Calculated properties

optB88-vdW//rev-vdW-DF2 run on Ta(NH2)I5* dissociation to Ta(NH2)I4* + I* over ε-TaN(10-11) with N termination (remark: the same calculation in rev-vdW-DF2 missed its lab check; no saddle, as the path falls straight to the products) finished: energy barrier of the proposed pathway from the adsorbed reactant = 0.02 eV
rev-vdW-DF2 run on Ni(CO)3* → Ni(CO)2* + CO* on Ni(111) (remark: this method missed its lab check; no saddle was found on the path) finished: energy barrier of the proposed pathway from the adsorbed reactant = 0.00 eV
rev-vdW-DF2 run on reaction Rh(C2H4)2(acac)* → Rh(C2H4)(acac)* + C2H4* on Rh(111) precovered with 5.1 C2H5 per nm², 1.57 nm² cell, acac: acetylacetonate (remark: this method missed its lab check on clean surfaces' barriers; the barrier may be too high, as the path starts above the reactants' lowest state; no saddle, and the path may rise further) finished: energy barrier of the proposed pathway from the adsorbed reactant = 1.43 eV, E_max(proposed path) − E(gas-phase reactant) = 0.73 eV
rev-vdW-DF2 run on the reaction SiFI3* → SiFI2* + I* on Si/Ti-terminated C54-TiSi2(131) (axes a < b < c) (remark: this method missed its lab check; an adsorbate has partly split; close to its periodic image, so may depend on the cell's size; it probably has a faster way to split; no saddle, as the path falls straight to the products; the top lies below the separated reactants or products) finished: energy barrier of the proposed pathway from the adsorbed reactant = -0.09 eV
RPBE//rev-vdW-DF2 run on reaction Ru(chd)(CO)3* → Ru(chd)(CO)2* + CO* on Ru(10-15) precovered with 11.8 H per nm², 1.69 nm² cell, chd: 1,3-cyclohexadiene (remark: an adsorbed state may be short-lived; no saddle, as the path falls straight to the products; the reactant is unbound in this method, so this means little) finished: energy barrier of the proposed pathway from the adsorbed reactant = 0.01 eV
r²SCAN+rVV10//rev-vdW-DF2 run on MoCl5* → MoCl4* + Cl* on Mo(321) precovered with 7.2 Cl/nm², A = 1.11 nm² (remark: the same calculation in rev-vdW-DF2 missed its lab check on clean surfaces' barriers; the layer rearranges into a higher form than its reference, and a lower one may exist; the barrier may be too high, as the path starts above the reactants' lowest state; no saddle was found on the path) finished: energy barrier of the proposed pathway from the adsorbed reactant = 0.21 eV
r²SCAN+rVV10//rev-vdW-DF2 run on dissociation of adsorbed Al(C2H5)3 into adsorbed Al(C2H5)2 and C2H5 on Al/Ni-terminated NiAl(110) with 1.2 1,4-diisopropyl-1,4-diazabutadiene (iPr-dad) per nm² already adsorbed, 1.64 nm² cell, iPr-dad: 1,4-diisopropyl-1,4-diazabutadiene (remark: the same calculation in rev-vdW-DF2 missed its lab check on clean surfaces' barriers; no saddle, and the path may rise further) finished: energy barrier of the proposed pathway from the adsorbed reactant = 0.20 eV, E_max(proposed path) − E(gas-phase reactant) = -1.28 eV
rev-vdW-DF2 run on surface reaction Al(CH3CH(CH2)CH3)(C5H5)(ad) → Al(C5H5)(ad) + CH3CH(CH2)CH3(ad) on Al-terminated Al3Ti (110) (remark: this method missed its lab check; no saddle, as the path falls straight to the products) finished: energy barrier of the proposed pathway from the adsorbed reactant = 0.19 eV
RPBE//rev-vdW-DF2 run on reaction AlI3* → AlI2* + I* on Al-terminated θ-CuAl2(001) precovered with 3.8 (Cp) per nm², A = 1.83 nm² (remark: the surface itself rearranges; the search may have missed a lower arrangement of the layer; no saddle, and the path may rise further) finished: energy barrier of the proposed pathway from the adsorbed reactant = 2.26 eV
RPBE//rev-vdW-DF2 run on the reaction Cu(P(CH3)3)(Cp)* → Cu(P(CH3)3)* + (Cp)* on Cu(111) (remark: no saddle, as the path falls straight to the products; the reactant is unbound in this method, so this means little) finished: energy barrier of the proposed pathway from the adsorbed reactant = 0.08 eV
optB88-vdW//rev-vdW-DF2 run on the reaction Si2H6* → SiH3SiH2* + H* on Si-terminated CoSi2(111) precovered with 1.8 PF3 per nm², 1.12 nm² cell (remark: the same calculation in rev-vdW-DF2 missed its lab check on clean surfaces' barriers; the barrier may be far too high, as the top wasn't joined to the reactant; no saddle, as the path falls straight to the products) finished: energy barrier of the proposed pathway from the adsorbed reactant = 0.48 eV
optB88-vdW//rev-vdW-DF2 run on reaction Hf(CH3NCH2)(N(CH3)2)2(Cp)* → Hf(N(CH3)2)2(Cp)* + CH3NCH2* on Si-terminated HfSi(210) (axes b < c < a) (remark: the same calculation in rev-vdW-DF2 missed its lab check; no saddle was found on the path) finished: energy barrier of the proposed pathway from the adsorbed reactant = 0.29 eV